DFT results

IrPtScZn (No. 47)
functional: DFT (r2SCAN)
absorptive part of the interband relative permittivity at 0.5 eV: 19
absorptive part of the interband relative permittivity at 0.75 eV: 20
absorptive part of the interband relative permittivity at 1 eV: 33
absorptive part of the interband relative permittivity at 1.25 eV: 49
absorptive part of the interband relative permittivity at 1.5 eV: 42
absorptive part of the interband relative permittivity at 2 eV: 26

Ni$_{2}$RhSe$_{6}$ (No. 12)
functional: r2SCAN+rVV10
volume-normalized absorption cross section of a small nanosphere in water (400–700 nm): 17 μm²/μm³
volume-normalized absorption cross section of a small nanosphere in water (700–1350 nm): 4.3 μm²/μm³

BeCl$_{3}$Tl (No. 12)
functional: r2SCAN shifted to the HSE06 gap + SOC
n (λ = 589 nm, E at 32° to a): 1.93
refractive index n for 589 nm light polarised at 34° to the c axis: 1.95
refractive index n along [010] at λ = 589 nm: 1.96

CoFeScSi$_{2}$ (No. 119)
functional: DFT (r2SCAN)
avg. Bader vol. (Sc): 10.8 Å3
avg. Bader vol. (Fe): 13.7 Å3
avg. Bader vol. (Co): 13.9 Å3
avg. Bader vol. (Si): 14.6 Å3